[DFT-r2SCAN] Cs2SnCl2At2 (I4/mmm), at 0.5 GPa: hole conductivity effective mass (directional harmonic mean) = 0.300 m0
[WC] CsHgN3O6 (R3), -4.5% biaxial strain in the (0001) plane (remark: doubtful): hole conductivity effective mass (directional harmonic mean) = 1.261 m0